[HSE06] Br1 Cl3 Ge1 Na2 [#38]: mean Cl–neighbor distance (4 nearest neighbors) = 2.788 Å
[HSE06] Ba4AsBr2Cl3 [Imm2]: mean Cl–neighbor distance (4 nearest neighbors) = 3.253 Å